Calculated properties

* monoclinic ordered Cd0.375Zn0.625S0.625Se0.375 (space group Pm, #6): HSE06 calculated maximum gap around the Fermi energy 2.084 eV, calculated energy gap between occupied and unoccupied states 2.084 eV
* tetragonal NpNi2Si2 (space group I4/mmm, #139): PBEsol+SOC density of states N(E) averaged over approximately EF ± 0.4 eV 1.488 states/eV per atom, largest local magnetic moment (spin contribution) 2.959 Bohr magnetons, maximum on-site orbital magnetic moment (absolute value) 2.956 Bohr magnetons
* tetragonal AgCu2Zn3 (space group P4/mmm, #123), (110) surface plane, 8.0 Å thick film: HSE06 (remark: doubtful) density of states N(E) averaged over approximately EF ± 0.2 eV 0.332 states/eV per atom
* orthorhombic EuIrSn2 (space group Cmcm, #63): PBEsol density of states N(E) averaged over approximately EF ± 0.2 eV 1.626 states/eV per atom, spin polarization ratio near the Fermi energy 77.43 %, largest local magnetic moment (spin contribution) 6.719 Bohr magnetons